monoclinic Y6InAlN8 [C2/m], +1.5% [100] uniaxial strain, lateral dimensions fixed | DFT (PBEsol) | energy relative to the unstrained cell: 3.132 meV/atom | uniaxial stress, positive in tension: 4.988 GPa
cubic TiNi4Al [F-43m], under biaxial strain of -2.4% in the (001) plane | CHGNet 0.3.0 (machine-learned potential) | energy relative to the unstrained cell: 8.411 meV/atom | mean in-plane stress, positive in tension: -4.781 GPa